| Crystal | Symmetry | Theory | Calculated band gap [eV] |
|---|---|---|---|
| InSiPSe | P6₃mc | TASK | 1.18 |
| cadmium tantalum niobium oxide (Cd₂TaNbO₆) | P3 | hybrid DFT (HSE06) | 2.95 |
| Be3SiAs2Te2 | I-42d | r²SCAN+rVV10 | 1.20 |
| BeKCl₂F | Pnma | hybrid DFT (HSE06) | 6.75 |